Calculated properties

Compound, Symmetry, System, Method, Result, experimental value
Ti13Nb2Al3Sb9, P63/mcm, -, DFT-r2SCAN, bulk elastic modulus 126 GPa, -
L10 NiPt, P4/mmm, (101) surface, DFT-r2SCAN, surface energy 1.77 J/m^2, -
hexagonal molybdenum ditelluride, -, -, DFT-r2SCAN, modulus of rigidity 21 GPa; Young's modulus 50 GPa, -
NiPtAl2, Fm-3m, "(211) slab, spin-paired calculation", r2SCAN+rVV10, surface energy 1.98 J/m^2, -
Ba3Ir2O9, R-3m, -, DFT-r2SCAN, net magnetic moment μ 0.00 Bohr magnetons per atom, -
BaPdSi, P213, -, DFT-PBEsol, bulk elastic modulus 70 GPa, -
RbNa2BiTe3, P2_13, -, r2SCAN+rVV10, volume per atom 35.1 Å³ per atom, -
barium oxide, I4_1md, -, DFT-r2SCAN, volume per atom 20.3 Å³ per atom, -
Zr3Ta2Ga3C, P6_3/mcm, (0001) slab, DFT-r2SCAN, workfunction 3.63 eV, -
FeSi6P4, P1, -, DFT-r2SCAN, crystallographic density Dx 3.16 g/cm³; formation energy with respect to competing phases 115 meV/atom; E_coh per atom 4.30 eV per atom, -
Ti12Co14Al33, R3m, -, DFT-r2SCAN, net magnetic moment μ 0.00 Bohr magnetons per atom, -
Cr3Ru2InGe, P4/nmm, -, DFT-r2SCAN, modulus of rigidity 90 GPa; Young's modulus 211 GPa, -
Be4Si3BC3N, P3m1, -, HSE06 with spin-orbit coupling, HSE06 direct–fundamental gap difference including SOC 2.74 eV; HSE06 band gap reduction due to spin-orbit coupling 0.01 eV, -
BaThAs2, R-3m, (10-17) slab, DFT-r2SCAN, surface energy 0.73 J/m^2, -
silicon carbide, Pnma, -, "r2SCAN, without spin-orbit coupling, over all directions", CBM effective mass 0.40 m0, SiC (phase not stated): electron mass = 0.6 m_e (mean value)
Ca3Sc4O9, Amm2, -, "a search for hops corrected in HSE06 (with a learned potential, which alone relaxed some or all structures)", HSE06 migration barrier of interstitial Cu along the lowest-energy path 1.87 eV, -